Relaxed structures from a DFT study of Zr on Hf's site next to interstitial F in HfO2 (P21/c)

They can include metastable forms, forms that only their symmetry keeps from distorting, and reference structures, such as a clean host or a free molecule. Many lattices were held, and may come from another functional. Learned potentials proposed many of the starting structures, and made any amorphous part.

A supercell with the defect (1 F, 47 Hf, 96 O and 1 Zr atoms, charge -1), relaxed in r2SCAN:
145
Lattice="-4.2489 10.3633 -5.2169 4.2489 10.3633 5.2169 11.0918 -5.1816 -5.2374" pbc="T T T"
Hf 7.756 5.391 -8.943
O 6.247 6.454 -7.972
O 6.652 3.835 -7.74
O 6.703 9.049 -7.733
F 4.461 7.953 -7.408
O 8.467 0.859 -7.017
O 3.252 5.879 -6.96
O 8.519 6.063 -7.042
O 8.491 11.237 -7.036
Hf 5.079 4.97 -6.755
Hf 5.014 10.09 -6.793
Hf 7.306 2.396 -6.336
Hf 7.292 7.547 -6.34
Zr 2.321 7.608 -6.313
O 9.03 -1.767 -6.058
O 3.935 3.415 -6.053
O 9.037 3.464 -6.059
O -1.223 8.648 -6.03
O 9.019 8.641 -6.043
O 3.645 9.083 -5.632
O 5.732 1.258 -5.362
O 10.863 6.447 -5.355
O 0.631 11.63 -5.353
O 5.726 11.582 -5.365
O 10.843 -3.923 -5.34
O 10.842 1.261 -5.349
O 0.662 6.467 -5.346
O 5.707 6.455 -5.35
O 10.842 11.617 -5.348
O 6.212 3.951 -5.131
O 1.046 9.121 -5.093
O 6.194 9.07 -5.131
O 7.986 1.847 -4.427
O 2.995 6.888 -4.435
O 8.043 6.901 -4.44
O 2.954 12.043 -4.443
O -2.159 12.076 -4.424
O 8.033 12.084 -4.424
Hf 9.763 7.986 -4.161
Hf 9.761 13.168 -4.152
Hf 9.711 -2.376 -4.095
Hf 4.655 2.812 -4.146
Hf 9.759 2.817 -4.143
Hf -0.453 7.982 -4.135
Hf 4.648 8.053 -4.081
Hf -0.449 13.168 -4.139
Hf 4.649 13.151 -4.146
Hf 6.883 0.26 -3.762
O 8.711 -0.601 -3.658
Hf 11.962 0.202 -3.708
Hf 1.767 5.417 -3.715
Hf 6.859 5.415 -3.715
Hf 11.987 5.401 -3.712
Hf 1.785 10.554 -3.699
Hf 6.86 10.574 -3.725
Hf 11.98 10.577 -3.712
Hf 6.851 15.735 -3.707
O 3.478 4.313 -3.426
O 8.592 4.341 -3.436
O -1.625 9.478 -3.409
O 8.579 9.485 -3.438
O 3.477 14.659 -3.417
O 8.595 14.685 -3.442
O 3.406 9.403 -3.207
O 5.299 16.888 -2.759
O 5.288 1.35 -2.741
O 10.427 1.361 -2.733
O 0.192 6.506 -2.725
O 5.306 6.528 -2.712
O 10.414 6.52 -2.748
O 0.219 11.685 -2.741
O 5.294 11.678 -2.733
O 10.408 11.689 -2.748
O 5.828 -1.299 -2.521
O 0.683 3.856 -2.5
O 5.793 3.861 -2.51
O 10.898 3.86 -2.507
O 0.684 9.018 -2.483
O 5.796 9.045 -2.486
O 10.896 9.027 -2.523
O 0.685 14.207 -2.5
O 5.775 14.182 -2.515
O 7.629 0.924 -1.89
O 2.506 0.876 -1.801
O 12.72 6.04 -1.818
O 2.523 6.083 -1.824
O 7.616 6.064 -1.819
O 7.609 11.225 -1.827
O 2.524 11.271 -1.797
O 2.52 16.421 -1.811
Hf 4.229 -0.219 -1.524
Hf -0.902 4.949 -1.499
Hf 4.224 4.97 -1.528
Hf 9.327 4.966 -1.539
Hf -0.875 10.149 -1.526
Hf 4.217 10.147 -1.468
Hf 9.332 10.146 -1.548
Hf -0.897 15.324 -1.527
Hf 4.252 15.352 -1.529
Hf 1.311 2.382 -1.076
Hf 6.436 2.371 -1.115
Hf 11.536 2.359 -1.112
Hf 11.547 7.549 -1.112
Hf 1.326 7.554 -1.073
Hf 6.441 7.555 -1.082
Hf 1.342 12.749 -1.087
Hf 6.445 12.731 -1.099
Hf 1.326 17.914 -1.086
O 3.042 3.474 -0.81
O 8.149 3.469 -0.814
O 13.264 3.455 -0.822
O 8.155 8.65 -0.813
O 3.051 13.856 -0.792
O 3.02 8.667 -0.727
O 4.869 6.44 -0.108
O 9.968 6.433 -0.14
O 4.878 11.64 -0.094
O 0.241 3.917 0.115
O 5.366 3.927 0.105
O 10.463 3.908 0.1
O 0.244 9.112 0.125
O 5.361 9.107 0.13
O 10.477 9.107 0.084
O 0.245 14.293 0.113
O 5.372 14.302 0.105
O 0.242 19.462 0.113
O 2.072 6.884 0.813
O 7.192 6.899 0.797
O 12.265 6.883 0.781
O 2.082 12.089 0.813
O 7.191 12.079 0.797
O 2.072 17.252 0.802
Hf 3.78 7.984 1.11
Hf 8.918 7.994 1.078
Hf 3.798 13.186 1.092
Hf 6.017 5.395 1.521
Hf 6.013 10.586 1.537
O 2.619 4.308 1.8
O 2.607 9.491 1.825
O 7.729 9.484 1.805
O 2.607 14.676 1.818
O 4.448 6.506 2.504
O 4.436 11.702 2.506
O 4.921 9.029 2.73
Hf 3.352 10.148 3.711
